## Al3 Ga1 Ge2 W3 (C2)
hybrid DFT (HSE06) results
density of states within about 0.2 eV of the Fermi level: 0.219 states/eV per atom

## Cu1 In1 S3 Sr1 (Cmcm), I_S (5-fold site), 1 of 18 replaced
DFT (r2SCAN) results
substitution energy: 1.09 eV

## Au1 C1 Hf2 V1 (P4/mmm), Va_V^{×}, 30-site supercell, all Δμ = 0 relative to the elemental phases
N12 results
remark: doubtful: it includes the strain energy of another functional's geometry
formation energy: 3.27 eV

## Pt14 Rh1 W1 (P4/mmm), W_Pt^{×} (site 4 of 5), 32-site supercell, all Δμ = 0 relative to the elemental phases
PET-OMat-S (machine-learned potential) results
formation energy: -1.22 eV

## Al1 Ga3 Zn3 (R-3), He_i^{×}, supercell of 28 atoms
optPBE-vdW results
density of states within about 0.4 eV of the Fermi level: 0.292 states/eV per atom

## (110) Ir2 V1 Zn1 surface (P4/mmm), 7.9 Å slab
PET-OMAD-S (machine-learned potential) results
surface energy: 2.56 J/m²

## Cd5 Hg7 S10 Se2 (Pm)
hybrid DFT (HSE06) results
theoretical band gap: 0.75 eV

## TaNb3Ru5Co (Cm)
DFT (PBEsol) results
formation energy: -0.23 eV per atom

## Ga3 In4 P3 Sb4 (P1), Pb_In (site 2 of 4), 1 of 8 replaced
hybrid DFT (HSE06) results
theoretical gap between filled and empty levels: 0.000 eV

## (110) Fe1 Mn3 Ni2 surface (P4/mmm), 8.1 Å slab
DFT (r2SCAN) results
net magnetic moment: 2.62 μB per atom

## B4 La1 W1 (Cmmm)
MS0 results
density of states within about 0.4 eV of the Fermi level: 0.133 states/eV per atom

## Cd1 Pb2 Sn1 Te4 (R3m), v_Pb^{×} (site 1 of 2), 32-site supercell, all Δμ = 0 relative to the elemental phases
DFT (PBEsol) results
formation energy: 1.40 eV